According to r2SCAN, the 119Sn Mössbauer spectrum of PtSnSb in P2/m has a Sn isomer shift relative to CaSnO3 or SnO2 of 2.18 mm/s, a tin quadrupole splitting Δ of 0.71 mm/s, a Sn-site V_zz of -8.60 ×10²¹ V/m² and a η_Q(Sn) of 0.07.